First-principles data

Compound, Symmetry, System, Theory, Remark, Theoretical band gap [eV], experimental value
rock-salt barium oxide, -, +3% shear strain between [001] and [110], DD-PBE0, "doubtful: differences from other cells or methods may come from unequal k-meshes, smearings or other settings", 3.9, unstrained BaO (Fm-3m): band gap 3.8 eV
LiNbSeO6, #146, -, DFT-r2SCAN, doubtful: two programs disagree under PBEsol, 2.1, -